ordered GaSb0.5P0.5 in I-42d by HSE06 → calculated smallest valence-to-conduction band separation at the same k-point 1.61 eV, calculated band gap with SOC 1.48 eV, calculated direct band gap with SOC 1.50 eV
LiZrIrSn in F-43m by HSE06 → calculated smallest valence-to-conduction band separation at the same k-point 2.63 eV, calculated band gap with SOC 2.14 eV, calculated direct band gap with SOC 2.55 eV
ordered CaSe0.2S0.8 in C2/m by HSE06 → calculated smallest valence-to-conduction band separation at the same k-point 3.70 eV, calculated band gap with SOC 3.18 eV
pseudobrookite-type MgTi2O5 by GW (G0W0@r2SCAN) → calculated smallest valence-to-conduction band separation at the same k-point 4.98 eV, quasiparticle renormalization factor Z at the VBM 0.75, Z(CBM) 0.74; vs lab value: band gap 3.4 eV (pseudobrookite)
CuB2S4O16 in P-1 by HSE06 → calculated smallest valence-to-conduction band separation at the same k-point 4.46 eV
Sr8Bi4OF2 in I4/mmm by HSE06 → calculated smallest valence-to-conduction band separation at the same k-point 1.44 eV, calculated band gap with SOC 0.89 eV, calculated direct band gap with SOC 0.89 eV
Gd2GeMoO8 in I-4 by HSE06 → calculated smallest valence-to-conduction band separation at the same k-point 4.05 eV
LiBaNpN3 in Cmcm by r²SCAN → calculated smallest valence-to-conduction band separation at the same k-point 1.30 eV, calculated band gap with SOC 0.96 eV
Tl3Dy3PaS8 in R-3m by HSE06 (remark: 4f levels left out) → calculated smallest valence-to-conduction band separation at the same k-point 2.00 eV
Na3Pm2BiSe6 in C2/m by HSE06 (remark: 4f levels left out) → calculated smallest valence-to-conduction band separation at the same k-point 3.28 eV
C10H8B2N4F4 in C2/m by HSE06 → calculated smallest valence-to-conduction band separation at the same k-point 2.23 eV, calculated band gap with SOC 2.23 eV
8H-ZnS in P6_3mc by GW (G0W0@r2SCAN) → calculated smallest valence-to-conduction band separation at the same k-point 3.70 eV, quasiparticle renormalization factor Z at the VBM 0.78, Z(CBM) 0.81, calculated band gap with SOC 3.68 eV, calculated direct band gap with SOC 3.68 eV; vs lab value: band gap 3.83 eV (8H)
C6H5FN2O4 in Pc by HSE06 → calculated smallest valence-to-conduction band separation at the same k-point 4.66 eV, calculated band gap with SOC 4.63 eV
CsU(PO4)2 in C2/m by HSE06 → calculated smallest valence-to-conduction band separation at the same k-point 4.07 eV
B2F4 in P2_1/c by HSE06 → calculated smallest valence-to-conduction band separation at the same k-point 6.66 eV, calculated band gap with SOC 6.52 eV
Li2PbMnI6 in R3 by HSE06 → calculated smallest valence-to-conduction band separation at the same k-point 3.53 eV, calculated band gap with SOC 2.84 eV
KZnPuSe3 in Cmcm by HSE06 → calculated smallest valence-to-conduction band separation at the same k-point 2.23 eV
CeFeI6 in P-31m by HSE06 → calculated smallest valence-to-conduction band separation at the same k-point 1.57 eV, calculated band gap with SOC 1.49 eV
Pb5(PO4)3Cl in P6_3/m by HSE06 → calculated smallest valence-to-conduction band separation at the same k-point 4.82 eV, calculated band gap with SOC 4.17 eV, calculated direct band gap with SOC 4.40 eV
AgWSbO6 in P-31c by HSE06 → calculated smallest valence-to-conduction band separation at the same k-point 2.11 eV, calculated band gap with SOC 1.83 eV, calculated direct band gap with SOC 2.06 eV
TcAlGe in I4mm by HSE06 → calculated smallest valence-to-conduction band separation at the same k-point 1.64 eV, calculated band gap with SOC 0.96 eV
Fr3PaS4 in Cmmm by HSE06 → calculated smallest valence-to-conduction band separation at the same k-point 2.72 eV, calculated band gap with SOC 2.27 eV, calculated direct band gap with SOC 2.47 eV
K4As2Se5 in P2_1/c by HSE06 → calculated smallest valence-to-conduction band separation at the same k-point 2.08 eV, calculated band gap with SOC 2.05 eV
Ca2CdIrO6 in R-3 by HSE06 → calculated smallest valence-to-conduction band separation at the same k-point 1.97 eV